First-principles data

A (100) slab of Cu2NI (space group I-4m2, no. 119) (5.3-Å-thick slab) was studied in DFT (LDA), where its vacuum work function equals 5.39 eV.
Within DFT-PBE, Nb_Zr in Zr3Ti2Si3 (space group P6_3/mcm, no. 193) (1/12 substitution) is found to have a N(E) within ~0.4 eV of EF of 0.636 states/eV per atom.